DFT results

GaN, nitrogen-site arsenic paired with gallium-site iron (As(N)–Fe(Ga)), charge +2, spin 5/2, about Cs symmetry, nucleus: Ga with 4 N at 1.95 to 1.96 Å, 5.81 Å from the atom with the most spin; DD-PBE0 on HSE06 geometries (remark: a state with opposed spins is lower; not HSE06's ground state); CQ(⁶⁹Ga): 3.95 MHz; Voronoi spin population of the atom: -0.001 electrons